Simulation summary

* trigonal Br6 Mg2 Th1 [#156]: r²SCAN+rVV10 heat of formation -1.69 eV/atom
* triclinic Cr1 F1 Li1 O4 V1 [#2]: PBE+U theoretical band gap Eg 2.19 eV
* Ca3PbSe4 [Pm-3m]: HSE06 hybrid DFT theoretical band gap Eg 1.48 eV
* CoSeS [P213], double counting: fixed, kelvin: 600: PBEsol+DMFT at 600 K with a fixed double counting, paramagnetic gap in the paramagnetic DMFT spectral function 0.0 eV, mass enhancement m*/m from DFT+DMFT 2.6, DMFT-calculated electronic heat capacity coefficient per f.u. 19.4 mJ/(mol K²), largest PM-state long-lived site magnetic moment along one axis calculated with DMFT 0.8 μ_B, largest single-axis instantaneous local moment from dynamical mean-field theory 1.52 μ_B
* hexagonal As1 Na1 Zn1 [#187]: r2SCAN meta-GGA calculated density 4.01 g/cc, atomization energy per atom 2.31 eV/atom
* NiWO4 [P42/m]: DFT (PBE) heat of formation -1.61 eV/atom [lab value: NiWO4 (P2/c): formation enthalpy -270.9 kcal/mol (298 K)]
* cubic Au1 Dy2 Rh1 [#225]: r2SCAN meta-GGA calculated density 12.22 g/cc, energy relative to the most stable decomposition products 57 meV atom⁻¹, density of states at the Fermi level 0.56 per eV per atom
* α-quartz SiO2 [#152]: G0W0 with the Bethe-Salpeter equation (from r²SCAN) (remark: estimated for the indirect exciton, with the direct one at 8.87 eV) theoretical G0W0+BSE optical gap 8.56 eV [lab value: band gap 9.0 eV (quartz, approximate)]
* rhombohedral Ba3 Fe2 O9 Ru1 [#166]: r2SCAN meta-GGA calculated density 6.33 g/cc, energy relative to the most stable decomposition products 17 meV atom⁻¹, atomization energy per atom 5.36 eV/atom, density of states at the Fermi level 0.09 per eV per atom
* orthorhombic Au2 Pt1 Rb2 [#63]: r2SCAN meta-GGA heat of formation -0.21 eV/atom
* tetragonal Mg2TiO4: HSE06 hybrid DFT volume per atom 10.7 Å3/atom
* Cs2AgICl6 [I4/mmm]: r²SCAN+rVV10 calculated density 3.69 g/cc, energy relative to the most stable decomposition products 46 meV atom⁻¹, atomization energy per atom 2.67 eV/atom